{"formula": "baddeleyite-type hafnia", "case": "As-for-Hf substitution (As_Hf), net spin 1 μB at charge -4 and 0 μB at charge -5", "xc": "DD-r²SCAN", "remark": "it has rearranged away from the named sites; one charge is never the lowest (negative U); such barriers missed their lab check, and real ones can be far lower", "classical electron capture barrier at charge -4 from the configuration coordinate diagram [eV]": 0.10, "Marcus barrier for conduction-band electron capture by the -4 charge state [eV]": 0.10}
{"formula": "β-silicon nitride", "sg": "P6₃/m, hexagonal", "case": "Hg-for-Si substitution (Hg_Si), net spin 2 μB at charge 0 and 1 μB at charge -1", "xc": "HISS", "remark": "such barriers missed their lab check, and real ones can be far lower", "classical hole capture barrier at charge -1 from the configuration coordinate diagram [eV]": 0.21, "hole capture barrier from Marcus theory (initial charge state -1) [eV]": 0.09}
{"formula": "wurtzite gallium nitride", "case": "Ir-for-Ga substitution (Ir_Ga), net spin 2 μB at charge 0 and 3 μB at charge -1", "xc": "HSE06", "remark": "from an extrapolated curve; such barriers missed their lab check, and real ones can be far lower", "classical hole capture barrier at charge -1 from the configuration coordinate diagram [eV]": 1.38}